First-principles data

Compound	System	Method	Shortest non-bonded adsorbate F to surface W distance [Å]	Largest Δd(C-F) on adsorption [Å]
CF4 adsorbed on the clean W(110) surface	molecular adsorption, coverage 0.88 nm⁻²	r2SCAN+rVV10	3.40	-0.003